harmonic transition-state theory on optB88-vdW//rev-vdW-DF2 run on the reaction Zn(C2H5)2* → Zn(C2H5)* + C2H5* on Ru(0001) precovered with 3.1 Me-amd per nm², 1.59 nm² cell, Me-amd: N,N'-dimethylacetamidinate (remark: the same calculation in rev-vdW-DF2 missed its lab check on clean surfaces' barriers; any barrier to entering the layer is left out; may be too fast, as any rise to the separated fragments isn't counted) finished: log10 of the reactive sticking probability at 300 °C, assuming no blocking by the layer = -0.4
harmonic transition-state theory on r2SCAN+rVV10//rev-vdW-DF2 run on reaction NiCp(NO)* → Ni(NO)* + (Cp)* on Al/Ni-terminated NiAl(110) precovered with 10.7 H per nm², 0.94 nm² cell (remark: the same calculation in rev-vdW-DF2 missed its lab check on clean surfaces' barriers; the barrier may be too high, as the path starts above the reactants' lowest state; the saddle has no imaginary mode on a rigid slab; the layer rearranges into a higher form than its reference, and a lower one may exist; may be too fast, as any rise to the separated fragments isn't counted) finished: log10 of the reactive sticking probability at 300 °C, assuming no blocking by the layer = -17.9